α-cristobalite SiO₂(101) at a surface fluorine density of 4.9 nm⁻², ligand transfer F* + Ga(NMe2)3 → NMe2* + GaF(NMe2)2, which hands NMe2 to a top Si atom (originally bonded to 3 O and 1 F), 1.63 nm² supercell | HSE06-D3(BJ)//r2SCAN+rVV10 (remark: r2SCAN+rVV10 missed its lab check on barriers; a lower path may exist) | activation barrier relative to the adsorbed state: 0.34 eV | saddle-point energy relative to the separated reactants: -0.27 eV | reverse barrier height referenced to the adsorbed products: 0.53 eV | largest cumulative energy rise from any state to a later one on the reaction and desorption pathway: 0.68 eV
Si(100)-(2×1), with one F on each dimer atom, etch step (*Si)SnF3 → *SiF + SnF2(g) (SnF2 leaving; once the site has reacted with 2 F2; Sn in place of the reacting Si atom), 1.18 nm² cell | HSE06-D3(BJ)//r2SCAN+rVV10 (remark: r2SCAN+rVV10 missed its lab check on barriers) | activation barrier: 0.78 eV | max(E_later − E_earlier) over all pairs of states on the reaction pathway, desorption included: 1.13 eV
fluorinated α-Al₂O₃ (0001) surface with an F coverage of 15.3 nm⁻², ligand transfer F* + AlCl(CH3)2 → CH3* + AlFCl(CH3), which hands CH3 to a top Al atom (originally bonded to 3 O and 3 F; already with 2 CH3 in place of as many F), 1.37 nm² supercell | r2SCAN+rVV10 (remark: this method missed its lab check on barriers; a higher saddle may lie on the way; a lower path may exist; a surface atom is also pulled from its site; other bonds change too) | activation barrier relative to the adsorbed state: 1.13 eV | saddle-point energy relative to the separated reactants: 0.67 eV | E_a,reverse relative to an intermediate: 0.25 eV | largest cumulative energy rise from any state to a later one on the reaction and desorption pathway: 2.24 eV
amorphous HfO2 with 6.7 F per nm², ligand transfer F* + Ga(CH3)3 → CH3* + GaF(CH3)2, which hands CH3 to a top Hf atom (originally bonded to 5 F and 1 O), 1.19 nm² cell | rev-vdW-DF2//r2SCAN+rVV10 (remark: r2SCAN+rVV10 missed its lab check on barriers; a higher saddle may lie on the way; a lower path may exist; one patch of a glass that a learned potential made; the barrier may be largely the molecule's release from another site; the saddle may be that of another motion; the surface is metastable, as it has a lower form) | activation barrier relative to the adsorbed state: 1.44 eV | saddle-point energy relative to the separated reactants: 0.72 eV | reverse barrier height referenced to the adsorbed products: 1.08 eV
hydrogen-terminated germanium (111) with one Ge-H bond per top-layer atom, etch step (*Ge)3GeBr + HBr(g) → (*Ge)2GeBr2 + *GeH (HBr breaking the Ge-Ge back bond), cell area 1.25 nm² | HSE06-D3(BJ)//r2SCAN+rVV10 with a ωB97M-V cluster correction (remark: r2SCAN+rVV10 missed its lab check on barriers) | activation barrier relative to the adsorbed reactants: 2.15 eV | saddle-point energy relative to the separated-reactant asymptote: 1.92 eV | backward barrier: 1.46 eV
InGaZnO₄ in non-crystalline form, reaction Zn-O + NH3 → Zn-NH2 + H-O of one molecule with one Zn-O bond, for the bond with the lowest-lying transition state identified | PBE0-D3(BJ) on r2SCAN+rVV10 geometries (remark: barely checked against measurements; a learned potential made the glass; probably about 0.2 eV too low, to judge by coupled cluster on molecules; the search is unsure in glasses with a metal; the molecule may have easier ways to react; the attacked bond doesn't fully break; a higher saddle may lie on the way; includes the molecule's move from another atom, where it may react more easily) | ΔE‡ relative to the molecule's lowest minimum beside the bond: 0.62 eV
adsorbate-free hexagonal La₂O₃(0001), etch step CHF3(g) → CHF2 (on 1 La and 1 O) + F (on 3 La), with the surface's La-O formed (CHF3 breaking its C-F bond), cell area 1.20 nm² | rev-vdW-DF2//r2SCAN+rVV10 (remark: not checked against measurements; a lower path may exist) | activation barrier relative to the adsorbed reactants: 2.00 eV | saddle-point energy relative to the separated-reactant asymptote: 1.71 eV | backward barrier: 3.49 eV | effective barrier (largest energy rise from an earlier to a later state along the pathway): 2.00 eV
amorphous TiSi2O6, reaction Si-O + H2O → Si-OH + H-O of one molecule with one Si-O bond, at one 1.61 Å bond picked as typical, with the attacked Si bonded to 4 O, and the leaving O to 2 Si at an angle of 155° to the bond | r2SCAN+rVV10 (remark: barely checked against measurements; a learned potential made the glass; other bonds change too; probably about 0.2 eV too low, to judge by coupled cluster on molecules; the search is unsure in glasses with a metal; includes the molecule's move from another atom, where it may react more easily) | ΔE‡ relative to the molecule's lowest minimum beside the bond: 1.76 eV
H-terminated Si₀.₅Ge₀.₅(100)-(2×1) with one H per dimer atom, reaction Si-H* + Sn(NMe2)4 → Si-Sn(NMe2)3* + HNMe2 (ligand exchange on a hydrogen-ended surface), 1.22 nm² supercell | rev-vdW-DF2//r2SCAN+rVV10 (remark: not checked against measurements; one random arrangement of the alloy; the saddle may be that of another motion) | activation barrier relative to the adsorbed state: 0.38 eV | ΔE_TS with reactants at infinite separation as reference: -0.21 eV | E_b,rev referenced to the adsorbed products: 0.50 eV
bare cubic TaN(100), distorted, etch step *NH2 + *NH → *N + NH3(g) (NH3 forming from NH2 and a neighbouring NH; once the site has reacted with 3 HCl), 1.54 nm² cell | rev-vdW-DF2//r2SCAN+rVV10 (remark: not checked against measurements; a higher saddle may lie on the way; its electronic state is in doubt; other bonds change too; the ideal slab's distortion is peculiar to this cell; the initial surface may have a lower form; the reference surface relaxed to a lower form; the saddle covers only a later part of the step) | activation energy E_a: 1.06 eV
NH₂/NH-terminated β-Si₃N₄(0001) (6.0 and 6.0 nm⁻², respectively), reaction N-H* + Ta(NtBu)(NMe2)3 → N-Ta(NtBu)(NMe2)2* + HNMe2 (first ligand exchange), cell area 1.50 nm² | r2SCAN+rVV10 (remark: this method missed its lab check on barriers) | energy barrier relative to the adsorbed reactants: 0.71 eV | saddle-point energy relative to the reactant asymptote: -0.21 eV | reverse activation barrier E_a,r with respect to the adsorbed products: 0.61 eV | overall barrier E_b (biggest climb from any state to a downstream state, up to and including desorption): 0.71 eV
otherwise clean InP(001)-2×4 with mixed dimers, reaction C(CH3)3* → H* + CH2C(CH3)2(g) (β-hydride elimination; the group's β H atom goes to a surface P atom that is bonded to its site) at the two atoms of one dimer (In-C(CH3)3 and bare P), 2.77 nm² cell | RPBE//r2SCAN+rVV10 (remark: not checked against measurements) | reaction barrier: 1.19 eV | E_b,rev referenced to the adsorbed products: 1.14 eV
unpassivated clean GaAs(110) surface, reaction AsH3(g) → AsH2* + H* (dissociative adsorption; AsH2 goes to the Al atom and H to the As atom) at two bonded surface atoms (bare Al and bare As), 1.35 nm² supercell | rev-vdW-DF2//r2SCAN+rVV10 (remark: r2SCAN+rVV10 missed its lab check on barriers; a higher saddle may lie on the way) | activation barrier relative to the adsorbed state: 0.96 eV | ΔE_TS with reactants at infinite separation as reference: 0.32 eV | reverse activation barrier E_a(rev): 0.56 eV
Nb(110) with a terrace F density of 3.3 per nm², etch step *NbF + *F → NbF2(g) (the Nb is an adatom, and takes F from the terrace), 1.23 nm² supercell | r2SCAN+rVV10 (remark: not checked against measurements; a higher saddle may lie on the way) | activation energy E_a: 0.35 eV | reverse barrier height referenced to the adsorbed products: 0.69 eV
5-coordinated surface site of ScF₃ (100), ligand transfer F* + Sn(acac)2 → acac* + SnF(acac), which hands acac to a top Sc atom (originally bonded to 5 F), 1.62 nm² supercell | r2SCAN+rVV10 (remark: this method missed its lab check on barriers; a higher saddle may lie on the way; a lower path may exist; the saddle covers only a later part of the step) | transition-state energy relative to the initial state of the path: 0.19 eV | saddle-point energy relative to the separated reactants: -1.54 eV
clean monoclinic ZrO₂(1̄11) surface, ligand transfer O* + SiF4 → O-SiF3* + F*, which hands F to a top Zr atom (originally bonded to 6 O), 1.33 nm² supercell | r2SCAN+rVV10 (remark: not checked against measurements; a higher saddle may lie on the way; the saddle covers only a later part of the step) | activation barrier relative to the adsorbed state: 0.13 eV | saddle-point energy relative to the separated reactants: -1.87 eV
fluorinated wurtzite ZnO (101̄0) surface with an F coverage of 11.9 nm⁻², ligand transfer F* + CH3COOH → CH3COO* + HF, which hands CH3COO to a top Zn atom (originally bonded to 4 F and 1 O), 1.34 nm² supercell | RPBE//r2SCAN+rVV10 (remark: r2SCAN+rVV10 missed its lab check on barriers; a lower path may exist; the surface is metastable, as it has a lower form) | activation barrier relative to the adsorbed state: 0.46 eV | saddle-point energy relative to the separated reactants: 0.50 eV | reverse barrier height referenced to the adsorbed products: 0.10 eV | largest cumulative energy rise from any state to a later one on the reaction and desorption pathway: 0.50 eV
ZrSiO₄ in non-crystalline form, reaction Si-O + NH3 → Si-NH2 + H-O of one molecule with one Si-O bond, single typical site, bond length 1.64 Å, target Si coordination: 4 O, leaving O coordination: 1 Si and 2 Zr, angles to the bond at O: 113°, 132° | r2SCAN on r2SCAN+rVV10 geometries (remark: barely checked against measurements; a learned potential made the glass; other bonds change too; probably about 0.2 eV too low, to judge by coupled cluster on molecules; the search is unsure in glasses with a metal; includes the molecule's move from another atom, where it may react more easily) | ΔE‡ relative to the molecule's lowest minimum beside the bond: 3.25 eV
hydroxylated rutile SnO₂(110) with 4.7 terminal OH and 4.7 bridging OH per nm², reaction O-H* + GaCl3 → O-GaCl2* + HCl (first ligand exchange), 1.29 nm² supercell | r2SCAN+rVV10 (remark: this method missed its lab check on barriers; a lower path may exist; other bonds change too; sensitive to the slab's thickness) | activation barrier relative to the adsorbed state: 1.18 eV | max(E_j − E_i) over all states i and later states j of the reaction path, including the desorbed state: 1.42 eV